DFT results

When tetragonal Ni<sub>3</sub>Zr<sub>5</sub> [P-4m2] is calculated with EAM (force field), the highest Gamma-point phonon wavenumber of the calculated cell is 351.1 1/cm. When Sn2SiGeO6 [C2/m] is calculated with MACE-MPA-0+D3(BJ) (machine-learned potential), the highest Gamma-point phonon wavenumber of the calculated cell is 694.5 1/cm. When orthorhombic C<sub>2</sub>CrV<sub>2</sub> [Cmc2<sub>1</sub>] is calculated with PET-OMat-S (machine-learned potential), the highest Gamma-point phonon wavenumber of the calculated cell is 743.6 1/cm and the enthalpy of mixing ΔH<sub>mix</sub> from the Cmcm end members Cr<sub>3</sub>C<sub>2</sub> and V<sub>3</sub>C<sub>2</sub> is 18.91 meV per atom. When LiI [P63mc] is calculated with PBEsol, the highest Gamma-point phonon wavenumber of the calculated cell is 312.0 1/cm.